Simulation summary

Calculations on W2O3S3 (Cmm2) with rev-vdW-DF2 yield an enthalpy of formation of -1.14 eV per atom.
With LDA, we obtain for Ni2AuSn (#221) (remark: doubtful: it includes the strain energy of another functional's geometry) an enthalpy of formation of -0.01 eV per atom.
With PBE, we obtain for Ga3AsSb2 (#44) an enthalpy of formation of -0.21 eV per atom.
With PBE, we obtain for TiCoAl2 (#225) an enthalpy of formation of -0.30 eV per atom.
Calculations on ordered SrZr0.5Ti0.5O3 (#123) with r2SCAN yield an enthalpy of formation of -3.49 eV per atom.
With RPBE, we obtain for In2GeHfO7 (#8) (remark: doubtful: it includes the strain energy of another functional's geometry) an enthalpy of formation of -1.87 eV per atom.
With optB88-vdW, we obtain for Al2GeGa5 (#156) (remark: doubtful: it includes the strain energy of another functional's geometry) an enthalpy of formation of 0.13 eV per atom.
Calculations on AgIn2 (#164) with PET-OMat-S (machine-learned potential) yield an enthalpy of formation of 0.01 eV per atom.
With PBE, we obtain for ordered In0.6Al0.4As (#8) an enthalpy of formation of -0.33 eV per atom.
With PBEsol, we obtain for W4Ag (#87) (remark: doubtful: it includes the strain energy of another functional's geometry) an enthalpy of formation of 0.48 eV per atom.
Calculations on Hg2PCl (#160) with revPBE+D3(BJ) yield an enthalpy of formation of -0.06 eV per atom.
Calculations on In3Cu5O4 (#5) with r2SCAN (remark: doubtful: it includes the strain energy of another functional's geometry) yield an enthalpy of formation of -0.52 eV per atom.